- SiCl₂N(C(CH₃)(NCH₃))(CH₃)* → Me-amd* + SiCl₂* on the Si-terminated NiSi₂(111) surface, Me-amd: N,N'-dimethylacetamidinate: harmonic transition-state theory on optB88-vdW//rev-vdW-DF2 (remark: the same calculation in rev-vdW-DF2 missed its lab check on barriers) log10 of the forward rate constant in s⁻¹ (200 °C) 4.7, log10 of the forward rate constant in s⁻¹ (300 °C) 6.1, log10 of the forward rate constant in s⁻¹ (400 °C) 7.2, log10 of the backward rate constant in s⁻¹ (300 °C, per site at unit coverages) 6.7
- HfNiGa (P-62m), r2SCAN-relaxed structure: HSE06 ballistic conductance per area (across the (0001) plane) 0.578 ×10¹⁵ S/m², ballistic conductance per area (across the (10-10) plane) 0.0647 ×10¹⁵ S/m², ballistic conductance per area (across the (11-20) plane) 0.0642 ×10¹⁵ S/m², ballistic conductance per area (across the (10-11) plane) 0.501 ×10¹⁵ S/m²
- ruthenium aluminide (Pm-3m), freestanding 1.9 nm (110) film, slab of 9 atomic layers, ordered O adlayer (7.9 atoms/nm²) on the top surface: r2SCAN (remark: magnetic here, unlike the bulk, perhaps spuriously) relaxed interlayer spacing (layers 1 and 2 from the top) 2.172 Å, relaxed interlayer spacing (layers 2 and 3 from the top) 2.110 Å, relaxed interlayer spacing (layers 3 and 4 from the top) 2.118 Å
- Co(CH3C(O)CHC(CH2)O)(acac) adsorbed on Al/Co-terminated CoAl(110), acac: acetylacetonate: rev-vdW-DF2 (remark: the program warned about an electronic state) shortest bond from adsorbate Co to surface Co 2.52 Å, shortest bond from adsorbate Co to surface Al 2.82 Å, shortest bond from adsorbate C to surface Co 2.06 Å, shortest bond from adsorbate C to surface Al 2.45 Å, shortest bond from adsorbate O to surface Al 1.88 Å, longest C-C bond length within the adsorbate 1.51 Å
- an extra Al atom in amorphous Nb2O5, charge +3, mean over cells' lowest sites: r2SCAN (remark: this method missed its lab check; a learned potential made the glass) distance from Al to its nearest atom 1.75 Å
- bare Cu(100), HfCl4 adsorbed on a full inhibitor layer of aniline (bound by aniline → C6H6N* + ½ H2; 3.9 per nm²), 1.01 nm² cell: rev-vdW-DF2//r2SCAN+rVV10 (remark: not checked against measurements) molecular adsorption energy (negative if bound) -0.52 eV
- Si₂₂C₂₂O₃₃H₆₆ model of organosilicate glass (SiCOH) with a methyl-to-silicon ratio of 1, one CH4 molecule, at one supercell's bottleneck, with a closest H–H contact of 2.06 Å and its centre 1.88 Å from the nearest atom of the empty host: transition-state theory on r2SCAN+rVV10 (remark: not checked against measurements; the glass is a bond-switching model; what the saddle joins is unconfirmed; the top is approximate, as no saddle converged; uncertain by an order of magnitude or more; a real film may be far more permeable) log10 of the permeability in mol/(m s Pa) (that cell's, dilute gas, 25 °C) -20.0, log10 of the permeability in mol/(m s Pa) (that cell's, dilute gas, 200 °C) -17.8, log10 of the permeability in mol/(m s Pa) (that cell's, dilute gas, 400 °C) -16.6
- interstitial C at the (211) twin boundary in C11b WSi₂, solute coverage of one atom per 0.85 nm²: RPBE (remark: not checked against measurements) Rice-Wang change in the work of separation per solute atom (negative if embrittling) (solute at its most stable site on either fracture surface) -1.19 eV
- pristine C54 TiSi₂(001), Ta atom (in Cl4Ta; bonded to 4 Cl, and to 2 Si and 2 Ti of the surface) of reacted TaCl5 (split into Cl4Ta (on Si and Ti) and Cl (on Ti)), at a coverage of 0.64/nm²: PBEsol ΔSCF on r2SCAN+rVV10 geometries (remark: its lab check passed, but had no case like this; the thin slab distorts; the surface is metastable, as it has a lower form; its calibration, in a metal, may not carry over; other products may be lower; less sure for a transition metal in a compound) core-level Ta 4f7/2 binding energy (from the Fermi level, calibrated to one measured line) 23.36 eV
- amorphous indium gallium zinc oxide with an atomic ratio of In:Ga:Zn = 1:1:2, In atom (neighbours O at 2.06, 2.09 and 2.09 Å; nearest metal Zn at 3.05 Å; 1.82 Å from the defect) with the most spin in its sphere at an O vacancy (charge +1; the missing O was bonded to 1 In, 1 Ga and 2 Zn; nearest metals In at 1.8 Å, Zn at 2.4 Å, Zn at 2.4 Å, Ga at 2.7 Å and Zn at 3.4 Å): HSE06 on r2SCAN geometries (remark: not checked against measurements; a learned potential made the glass; this method's Ga and In couplings were 30 to 70% too small in two measured radicals; the isotropic part lacks core polarization; this form is never the stable one in HSE06) isotropic ¹¹⁵In hyperfine coupling 4816 MHz, principal ¹¹⁵In hyperfine value (smallest in size) 4699 MHz, principal ¹¹⁵In hyperfine value (middle in size) 4702 MHz, principal ¹¹⁵In hyperfine value (largest in size) 5046 MHz
- cleavage of the Si–O bond by aqueous HF₂⁻ in the Si(OH)F₂-OSiH₃ cluster model of SiO₂, microsolvated by 6 extra waters, 1 mol/L etchant, associative route, not the most favorable path found: PBE0-D3(BJ)/SMD//B3LYP-D4 (remark: this method missed its lab check) Gibbs energy barrier at 25 °C (largest rise from the reactants or any minimum reached first) 36.4 kJ/mol
- hydrogen-terminated Ge(110) surface, reaction Si3H8(g) + H* → SiH3* + Si2H6(g) (exchange with a surface group; the two bonds swap partners) at a surface Ge atom, A = 1.36 nm² per surface cell: transition-state theory on HSE06-D3(BJ)//r2SCAN+rVV10 (remark: not checked against measurements; a lower path may exist) log10 of the rate of crossing the barrier in s⁻¹ (from the gas at 1 Torr, per free site, 300 °C) -13.8, log10 of the rate of crossing the barrier in s⁻¹ (from the gas at 1 Torr, per free site, 400 °C) -11.5, log10 of the rate of crossing the barrier in s⁻¹ (from the gas at 1 Torr, per free site, 500 °C) -9.8, log10 of the rate constant of crossing the barrier in s⁻¹ (from the adsorbed state, 300 °C) -6.4, log10 of the rate constant of crossing the barrier in s⁻¹ (from the adsorbed state, 400 °C) -3.6, log10 of the rate constant of crossing the barrier in s⁻¹ (from the adsorbed state, 500 °C) -1.6
- amorphous indium gallium zinc oxide with an atomic ratio of In:Ga:Zn = 2:1:2, In atom (bonded to 6 O; 3.94 Å from the defect) at an O vacancy (charge 0; the missing O was bonded to 2 Ga and 1 Zn; nearest metals Ga at 1.4 Å, Ga at 1.7 Å, Zn at 2.0 Å, Zn at 3.0 Å and In at 3.2 Å): r2SCAN (remark: not checked against measurements; a learned potential made the glass; with the core hole its sign may differ) initial-state In 1s binding-energy shift (relative to its element's mean in the defect-free film) -0.22 eV, initial-state In 1s binding-energy shift (relative to the same atom without the defect) -0.06 eV
- clean W(110), reaction [S]* + HfCp2Me2 → Me* + [S]Hf(C5H5)2Me* (HfCp2Me2 = bis(cyclopentadienyl)dimethylhafnium) at a full inhibitor layer of butanethiol (bound by BuSH → C4H9* + S* + ½ H2; 2.7 per nm²), A = 1.48 nm² per cell: optB88-vdW//r2SCAN+rVV10 (remark: not checked against measurements; the separated products may be too high) reaction energy (from the separated reactants to the separated products) 3.34 eV
- amorphous indium gallium zinc oxide with an atomic ratio of In:Ga:Zn = 1:4:1, O atom (bonded to 1 Ga and 2 Zn at 1.82 to 2.02 Å), melt-quench model no. 2, without defects: r2SCAN with semicore states (remark: such values missed their lab check; a learned potential made the glass) quadrupole coupling C_Q of ¹⁷O 4.37 MHz
- gas-phase CH₂Cl₂ fragmenting into CHCl₂ and atomic hydrogen: r2SCAN-D4//ωB97X-D3(BJ) (remark: not checked against measurements) bond dissociation energy at 0 K 3.80 eV
- t-Hf₀.₅Zr₀.₅O₂ (space group P42/nmc) with 12.5% Nb on the cation sublattice and 3.12% compensating cation vacancies per cation site, fully relaxed Zr₁₄Hf₁₃Nb₄O₆₄ supercell, one special quasi-random structure: r2SCAN+rVV10 (remark: not checked against measurements; the tetragonal cell is distorted, and is tetragonal only on average) mean optical permittivity 5.06
- transition state of the gas-phase reaction HfCpCl3 + SiF(OH)(OSiH3)2 → Hf(OSiF(OSiH3)2)CpCl2 + HCl, singlet path; second reactant: a molecular model of a silanol beside a fluoride; surface modeled: silica: ωB97X-D3(BJ) Hf-Cl distance (breaking bond) 2.80 Å, Hf-Cl Mayer bond order (breaking bond) 0.45, H-O distance (breaking bond) 1.42 Å, H-O Mayer bond order (breaking bond) 0.18, Hf-O distance (forming bond) 2.06 Å, Hf-O Mayer bond order (forming bond) 0.69
- α-cristobalite SiO2(101) with 4.9 single silanols per nm², etch step (*O)3SiCl + HF(g) + H2O(g) → (*O)3SiF + HCl(g) + H2O(g) (HF replacing Cl, with H2O as the proton's relay), 1.63 nm² cell: HSE06-D3(BJ)//r2SCAN+rVV10 with a ωB97M-V cluster correction (remark: r2SCAN+rVV10 missed its lab check on barriers) activation barrier (from the adsorbed state) 1.10 eV, transition-state energy (relative to the separated reactants) -0.07 eV, overall barrier (largest rise from any state to a later one, desorption included) 1.10 eV
- layer of C adatoms on the Si-terminated HfSi(210) surface (b < c < a setting), in-plane cell area 1.07 nm²: rev-vdW-DF2 (remark: not checked against measurements; the surface itself rearranges; lies above a mixture of thinner and denser layers in rev-vdW-DF2) mean formation energy per adsorbate (9.4 per nm², against CH4(g) and H2(g)) 2.17 eV
- gas-phase dissociation Hf(NMe2)2(OiPr)⁺ → Hf(NMe2)2⁺ + OiPr: ωB97M-V//ωB97X-D3(BJ) (remark: not checked against measurements) dissociation energy at 0 K 5.44 eV
- clean GaAs(001)-c(4×4)β, reaction CBr4(g) → CBr3* + Br* (dissociative adsorption) at the two atoms of one dimer (bare As and bare As), the dimer is the middle one of its block, 1.28 nm² cell: r2SCAN+rVV10 zero-point correction to the reaction energy (from the separated reactants to the product) 0.00 eV
- perovskite NdScO3, stress-free, space group Pnma, pseudocubic axes a ≤ b ≤ c: PBEsol on r2SCAN+rVV10 geometries (remark: not checked against measurements) mean Born effective charge of Nd along a 3.67 e, mean Born effective charge of Nd along b 4.14 e, mean Born effective charge of Nd along c 4.14 e, mean Born effective charge of Sc along a 4.01 e, mean Born effective charge of Sc along b 4.06 e, mean Born effective charge of Sc along c 4.06 e
- SiCl(SH)⁻ formation by electron attachment to gas-phase SiCl₂(SH) with loss of a neutral chlorine atom: r2SCAN-D4//ωB97X-D3(BJ) (remark: not checked against measurements) thermochemical threshold energy at 0 K 1.98 eV